With DD-PBE0 on HSE06 geometries, we obtain for Nb at the Al position in alpha-aluminum(III) oxide (charge +1, spin 1/2, about C1 symmetry, nucleus: Al with 6 O at 1.84 to 1.98 Å, 3.29 Å from the atom with the most spin) (remark: the isotropic part lacks core polarization) an isotropic ²⁷Al hyperfine coupling a of 19.1 MHz and an axial ²⁷Al hyperfine coupling b (A∥ = a + 2b) of 1.33 MHz.